DFT results

HLaO2 in #31 by r2SCAN+D4 → theoretical density 5.44 g/cc, E_hull (compound itself excluded from the hull) 31 meV/atom [experiment: HLaO2 (monoclinic, P21/m): density 5360 kg/m³]
BaZn in #63 by DFT-PBE → theoretical density 4.73 g/cc, E_hull (compound itself excluded from the hull) -3 meV/atom, cohesive energy 1.67 eV atom⁻¹, density of states at the Fermi level 0.86 per eV per atom
CdCs2Te2 in #72 by DFT (r2SCAN) → theoretical density 4.53 g/cc, E_hull (compound itself excluded from the hull) -46 meV/atom, cohesive energy 2.50 eV atom⁻¹
CoFeO6Sr2 in #139 by DFT (r2SCAN) → theoretical density 5.80 g/cc, E_hull (compound itself excluded from the hull) 39 meV/atom, cohesive energy 5.12 eV atom⁻¹, density of states at the Fermi level 0.34 per eV per atom
Cl7H4O2P3 in #1 by r2SCAN+D4 → theoretical density 1.83 g/cc, E_hull (compound itself excluded from the hull) 81 meV/atom
Ir2KP2 in #139 by DFT (r2SCAN) → theoretical density 7.99 g/cc, E_hull (compound itself excluded from the hull) -86 meV/atom, density of states at the Fermi level 0.22 per eV per atom
Na6Fe4O9 in C2 by DFT (r2SCAN) → theoretical density 3.41 g/cc, E_hull (compound itself excluded from the hull) 13 meV/atom, cohesive energy 4.40 eV atom⁻¹
Co2Fe2Ir3Rh in #123 by DFT (r2SCAN) → theoretical density 14.13 g/cc, E_hull (compound itself excluded from the hull) 71 meV/atom, cohesive energy 5.75 eV atom⁻¹, density of states at the Fermi level 0.41 per eV per atom
HgO6SrTi2 in #71 by DFT-PBE → theoretical density 6.68 g/cc, E_hull (compound itself excluded from the hull) 76 meV/atom, cohesive energy 5.60 eV atom⁻¹
Ni3O5 in #15 by DFT-PBE → theoretical density 5.74 g/cc, E_hull (compound itself excluded from the hull) 38 meV/atom, cohesive energy 4.45 eV atom⁻¹, density of states at the Fermi level 0.57 per eV per atom
Bi2K in #194 by DFT (r2SCAN) → theoretical density 7.00 g/cc, cohesive energy 2.13 eV atom⁻¹, density of states at the Fermi level 0.44 per eV per atom
Au2Y2Zn in #71 by DFT (r2SCAN) → theoretical density 9.54 g/cc, E_hull (compound itself excluded from the hull) 108 meV/atom, cohesive energy 4.04 eV atom⁻¹, density of states at the Fermi level 0.80 per eV per atom
PbAl2Sb2O7 in R32 by DFT (r2SCAN) → theoretical density 5.24 g/cc, E_hull (compound itself excluded from the hull) 40 meV/atom, cohesive energy 5.05 eV atom⁻¹
Na2O4W in #15 by DFT-PBE → theoretical density 5.06 g/cc, E_hull (compound itself excluded from the hull) 75 meV/atom, cohesive energy 5.39 eV atom⁻¹
C2KLiN2O2 in #12 by DFT (r2SCAN) → theoretical density 1.88 g/cc, cohesive energy 5.16 eV atom⁻¹
CsBaAg4 in P6/mmm, no spin by DFT (r2SCAN) → theoretical density 5.93 g/cc, cohesive energy 2.47 eV atom⁻¹, density of states at the Fermi level 0.31 per eV per atom
BaHo2O5Pd in #127 by r2SCANh → theoretical density 8.90 g/cc
Ba2FeO6Ta in #225 by r2SCAN+U → theoretical density 7.54 g/cc, E_hull (compound itself excluded from the hull) -51 meV/atom
H5PdRb3 in #127 by DFT-PBE → theoretical density 3.26 g/cc, E_hull (compound itself excluded from the hull) 7 meV/atom, cohesive energy 2.18 eV atom⁻¹
ZrOF2 in C2/m by DFT-PBE → theoretical density 4.52 g/cc, E_hull (compound itself excluded from the hull) -14 meV/atom, cohesive energy 6.52 eV atom⁻¹
Rb5I3BrCl in R3m by r2SCAN+rVV10 → theoretical density 3.50 g/cc, E_hull (compound itself excluded from the hull) 10 meV/atom, cohesive energy 3.00 eV atom⁻¹
As2K3Ti in #72 by DFT (r2SCAN) → theoretical density 2.74 g/cc, cohesive energy 2.88 eV atom⁻¹
Be2CN2Ti2 in #166 by r2SCAN+rVV10 → theoretical density 4.37 g/cc, cohesive energy 6.26 eV atom⁻¹, density of states at the Fermi level 0.248 per eV per atom
Se8IBr in P1 by r2SCAN+rVV10 → theoretical density 4.75 g/cc, E_hull (compound itself excluded from the hull) 17 meV/atom, cohesive energy 2.44 eV atom⁻¹
L12 AlNi3 by DFT (r2SCAN) → theoretical density 7.69 g/cc, E_hull (compound itself excluded from the hull) -34 meV/atom, cohesive energy 4.81 eV atom⁻¹, density of states at the Fermi level 0.51 per eV per atom [experiment: density 7.5 g/cm³, cohesive energy 4.62 eV per atom (L1_2)]
C4Cl3N3O2 in #12 by r2SCAN+D4 → theoretical density 1.77 g/cc, E_hull (compound itself excluded from the hull) 94 meV/atom
Hf2Ni3Si8 in #38 by DFT (r2SCAN) → theoretical density 6.82 g/cc, E_hull (compound itself excluded from the hull) 120 meV/atom, cohesive energy 5.33 eV atom⁻¹, density of states at the Fermi level 0.39 per eV per atom
Cs2CdI2Br2 in Ama2 by r2SCAN+rVV10 → theoretical density 4.27 g/cc, E_hull (compound itself excluded from the hull) 24 meV/atom, cohesive energy 2.74 eV atom⁻¹
CaPb2OsO6 in P21/c by DFT (r2SCAN) → theoretical density 8.86 g/cc, cohesive energy 4.95 eV atom⁻¹, density of states at the Fermi level 0.208 per eV per atom
AuN2SiTm6 in #225 by DFT (r2SCAN) → theoretical density 10.72 g/cc, E_hull (compound itself excluded from the hull) 73 meV/atom, density of states at the Fermi level 0.29 per eV per atom
CsGdSe3Zn in #63 by r2SCAN+rVV10 → theoretical density 5.46 g/cc, E_hull (compound itself excluded from the hull) -24 meV/atom, cohesive energy 4.12 eV atom⁻¹ [experiment: density 5.439 g/cm³ (orthorhombic, 153 K, X-ray density)]
BiF5 in P4bm by r2SCAN+D4 → theoretical density 5.46 g/cc, E_hull (compound itself excluded from the hull) 254 meV/atom [experiment: BiF5 (I4/m): density 5.55 g/cm³ (298 K)]